Relaxed structures from a DFT study of the reaction SnH4(g) → SnH3* + H* (dissociative adsorption) at the two atoms of one dimer (bare Ge and bare Ge) on clean Ge(001)-2×1

They can include metastable forms and reference structures, such as a clean host or a free molecule. Learned potentials proposed many of the starting structures, and made any amorphous part.

A slab (Ge112H36Sn), relaxed in r2SCAN+rVV10 with the first 64 atoms held:
149
Lattice="16.001 0 0 0 16.001 0 0 0 25" pbc="T T F"
H 2 0.829 6
H 6 0.829 6
H 10.001 0.829 6
H 14.001 0.829 6
H 2 3.171 6
H 6 3.171 6
H 10.001 3.171 6
H 14.001 3.171 6
H 2 4.829 6
H 6 4.829 6
H 10.001 4.829 6
H 14.001 4.829 6
H 2 7.171 6
H 6 7.171 6
H 10.001 7.171 6
H 14.001 7.171 6
H 2 8.83 6
H 6 8.83 6
H 10.001 8.83 6
H 14.001 8.83 6
H 2 11.172 6
H 6 11.172 6
H 10.001 11.172 6
H 14.001 11.172 6
H 2 12.83 6
H 6 12.83 6
H 10.001 12.83 6
H 14.001 12.83 6
H 2 15.172 6
H 6 15.172 6
H 10.001 15.172 6
H 14.001 15.172 6
Ge 2 2 7
Ge 6 2 7
Ge 10.001 2 7
Ge 14.001 2 7
Ge 2 6 7
Ge 6 6 7
Ge 10.001 6 7
Ge 14.001 6 7
Ge 2 10.001 7
Ge 6 10.001 7
Ge 10.001 10.001 7
Ge 14.001 10.001 7
Ge 2 14.001 7
Ge 6 14.001 7
Ge 10.001 14.001 7
Ge 14.001 14.001 7
Ge 0 2 8.414
Ge 4 2 8.414
Ge 8.001 2 8.414
Ge 12.001 2 8.414
Ge 0 6 8.414
Ge 4 6 8.414
Ge 8.001 6 8.414
Ge 12.001 6 8.414
Ge 0 10.001 8.414
Ge 4 10.001 8.414
Ge 8.001 10.001 8.414
Ge 12.001 10.001 8.414
Ge 0 14.001 8.414
Ge 4 14.001 8.414
Ge 8.001 14.001 8.414
Ge 12.001 14.001 8.414
Ge 4.069 0 9.826
Ge 7.993 0 9.82
Ge 12.059 0 9.821
Ge 15.983 0 9.832
Ge 4.026 4.002 9.829
Ge 7.955 3.999 9.822
Ge 12.003 3.997 9.82
Ge 15.927 4.001 9.824
Ge 4.074 8 9.822
Ge 8.002 8.001 9.825
Ge 12.048 8 9.823
Ge 15.968 8.001 9.823
Ge 4.026 11.998 9.829
Ge 7.955 12.003 9.822
Ge 12.003 12.004 9.82
Ge 15.926 12.001 9.824
Ge 2.038 0 11.147
Ge 10.031 0.001 11.145
Ge 1.964 3.991 11.134
Ge 2.025 8.001 11.117
Ge 1.964 12.01 11.133
Ge 9.977 4.012 11.161
Ge 10.033 8.001 11.167
Ge 9.977 11.989 11.161
Ge 6.037 0 11.327
Ge 14.022 0 11.334
Ge 5.991 4.001 11.326
Ge 13.956 3.998 11.325
Ge 6.04 8.001 11.326
Ge 14.013 8.001 11.33
Ge 5.991 12.001 11.326
Ge 13.955 12.004 11.325
Ge 1.995 2.004 12.543
Ge 10.002 1.997 12.531
Ge 1.994 6.007 12.506
Ge 9.972 5.999 12.548
Ge 1.995 9.994 12.507
Ge 1.996 13.996 12.541
Ge 10.002 14.004 12.528
Ge 9.971 10.003 12.55
Ge 6.027 2.001 12.786
Ge 13.968 2.002 12.792
Ge 6.09 5.999 12.785
Ge 13.936 5.996 12.787
Ge 6.089 10.003 12.784
Ge 13.936 10.006 12.786
Ge 6.027 14.001 12.787
Ge 13.969 14 12.794
Ge 3.956 6.011 14.037
Ge 3.957 9.993 14.037
Ge 3.935 1.857 14.119
Ge 11.891 1.878 14.146
Ge 0.064 2.116 14.12
Ge 8.1 2.137 14.139
Ge 0.052 5.83 14.081
Ge 0.051 10.168 14.081
Ge 0.066 13.88 14.119
Ge 8.102 13.863 14.137
Ge 3.934 14.146 14.119
Ge 11.889 14.125 14.143
Ge 8.145 5.951 14.165
Ge 11.87 6.162 14.157
Ge 11.871 9.84 14.158
Ge 8.144 10.048 14.165
Ge 8.986 -0.001 14.919
Ge 2.996 3.95 14.931
Ge 10.984 4.017 14.905
Ge 0.781 8 14.896
Ge 10.983 11.985 14.904
Ge 2.996 12.053 14.932
Ge 0.98 15.999 14.914
Ge 3.25 8.002 15.295
Ge 8.794 8 15.365
Ge 3.375 0.001 15.734
Ge 0.597 3.994 15.733
Ge 8.608 4.024 15.727
Ge 0.597 12.004 15.733
Ge 8.608 11.977 15.726
Ge 11.375 0 15.754
Ge 11.345 8.001 15.815
H 8.083 7.998 16.74
Sn 4.008 8.006 17.799
H 4.954 6.612 18.084
H 4.929 9.416 18.091
H 2.643 7.992 18.83

A slab (Ge112H36Sn), relaxed in r2SCAN+rVV10 with the first 64 atoms held:
149
Lattice="16.001 0 0 0 16.001 0 0 0 25" pbc="T T F"
H 2 0.829 6
H 6 0.829 6
H 10.001 0.829 6
H 14.001 0.829 6
H 2 3.171 6
H 6 3.171 6
H 10.001 3.171 6
H 14.001 3.171 6
H 2 4.829 6
H 6 4.829 6
H 10.001 4.829 6
H 14.001 4.829 6
H 2 7.171 6
H 6 7.171 6
H 10.001 7.171 6
H 14.001 7.171 6
H 2 8.83 6
H 6 8.83 6
H 10.001 8.83 6
H 14.001 8.83 6
H 2 11.172 6
H 6 11.172 6
H 10.001 11.172 6
H 14.001 11.172 6
H 2 12.83 6
H 6 12.83 6
H 10.001 12.83 6
H 14.001 12.83 6
H 2 15.172 6
H 6 15.172 6
H 10.001 15.172 6
H 14.001 15.172 6
Ge 2 2 7
Ge 6 2 7
Ge 10.001 2 7
Ge 14.001 2 7
Ge 2 6 7
Ge 6 6 7
Ge 10.001 6 7
Ge 14.001 6 7
Ge 2 10.001 7
Ge 6 10.001 7
Ge 10.001 10.001 7
Ge 14.001 10.001 7
Ge 2 14.001 7
Ge 6 14.001 7
Ge 10.001 14.001 7
Ge 14.001 14.001 7
Ge 0 2 8.414
Ge 4 2 8.414
Ge 8.001 2 8.414
Ge 12.001 2 8.414
Ge 0 6 8.414
Ge 4 6 8.414
Ge 8.001 6 8.414
Ge 12.001 6 8.414
Ge 0 10.001 8.414
Ge 4 10.001 8.414
Ge 8.001 10.001 8.414
Ge 12.001 10.001 8.414
Ge 0 14.001 8.414
Ge 4 14.001 8.414
Ge 8.001 14.001 8.414
Ge 12.001 14.001 8.414
Ge 4.069 0 9.825
Ge 7.993 0 9.82
Ge 12.059 0 9.821
Ge 15.983 0 9.831
Ge 4.025 4.003 9.829
Ge 7.956 3.999 9.821
Ge 12.003 3.997 9.821
Ge 15.926 4.001 9.824
Ge 4.074 8 9.822
Ge 8.003 8.001 9.824
Ge 12.049 8 9.824
Ge 15.967 8.001 9.822
Ge 4.026 11.998 9.829
Ge 7.956 12.003 9.822
Ge 12.004 12.003 9.821
Ge 15.927 12.001 9.824
Ge 2.037 0.001 11.146
Ge 10.031 0.001 11.145
Ge 1.963 3.989 11.134
Ge 2.025 8.001 11.116
Ge 1.964 12.01 11.133
Ge 9.977 4.012 11.162
Ge 10.034 8.001 11.167
Ge 9.977 11.988 11.161
Ge 6.037 0 11.327
Ge 14.022 0.001 11.334
Ge 5.991 4 11.325
Ge 13.957 3.998 11.327
Ge 6.042 8.001 11.325
Ge 14.014 8 11.331
Ge 5.991 12.001 11.326
Ge 13.956 12.004 11.326
Ge 1.993 2.004 12.544
Ge 10.001 1.997 12.53
Ge 1.994 6.008 12.504
Ge 9.972 5.999 12.55
Ge 1.996 9.994 12.507
Ge 1.994 13.998 12.54
Ge 10.002 14.004 12.528
Ge 9.972 10.003 12.552
Ge 6.025 2.001 12.786
Ge 13.973 2.001 12.794
Ge 6.091 5.999 12.783
Ge 13.94 5.996 12.789
Ge 6.089 10.003 12.783
Ge 13.939 10.005 12.787
Ge 6.026 14.001 12.787
Ge 13.97 14.001 12.794
Ge 3.957 6.013 14.031
Ge 3.957 9.993 14.037
Ge 3.934 1.859 14.119
Ge 11.892 1.877 14.143
Ge 0.066 2.121 14.126
Ge 8.099 2.136 14.138
Ge 0.055 5.829 14.085
Ge 0.054 10.168 14.083
Ge 0.066 13.881 14.12
Ge 8.101 13.863 14.136
Ge 3.933 14.148 14.118
Ge 11.891 14.125 14.143
Ge 8.145 5.951 14.165
Ge 11.872 6.162 14.157
Ge 11.872 9.839 14.158
Ge 8.142 10.047 14.167
Ge 0.98 0 14.915
Ge 8.987 -0.001 14.917
Ge 2.998 3.954 14.929
Ge 10.986 4.017 14.903
Ge 0.786 7.999 14.903
Ge 10.985 11.984 14.903
Ge 2.995 12.054 14.928
Ge 3.259 8.001 15.299
Ge 8.796 7.998 15.366
Ge 3.375 0.002 15.736
Ge 0.603 3.997 15.741
Ge 8.609 4.022 15.726
Ge 0.598 12.006 15.734
Ge 8.609 11.977 15.725
Ge 11.375 0.001 15.752
Ge 11.347 8 15.816
H 8.08 7.999 16.739
Sn 4.096 7.972 17.777
H 5.023 6.556 18.015
H 5.057 9.361 18.036
H 2.77 7.979 18.854
